Computed values

At the DFT-PBEsol level, Pb$_5$CdSe$_6$ in C2/m (remark: doubtful) shows an electron effective mass m* of 0.17 m0.
According to DFT-PBEsol, neutral V$_\text{F}$ (site 1 of 2) in Ba$_2$GeTe$_2$F$_2$ in P$\bar{4}$m2 (vs. pure elements, 28 atoms/cell) has a formation energy E$_f$ of 5.98 eV.
According to TPSS, a sheet of HRhS$_2$ in Pmn2$_1$ (3L) has an IP of 5.36 eV.
At the DFT-r2SCAN level, Ir$_\text{Pt}$ (next to 3 Pt and 3 Te) in mitrofanovite Pt$_3$Te$_4$ in R$\bar{3}$m (dopant: Ir, 16.7%) shows an electronic DOS in a window of about ±0.4 eV centered on the Fermi energy of 0.362 states/eV per atom.